With PBEsol on HSE06 geometries, we obtain for the complex formed by O-site F and a vacancy on the O sublattice in monoclinic zirconium oxide (charge 0, spin 1/2, on the O site with 4 Zr at a mean 2.21 Å and the O site with 3 Zr at a mean 2.09 Å, about C1 symmetry, nucleus: Zr with 7 O at 2.04 to 2.29 Å, 5.81 Å from the atom with the most spin) (remark: not checked against measurements) a quadrupolar coupling constant of ⁹¹Zr of -23.3 MHz.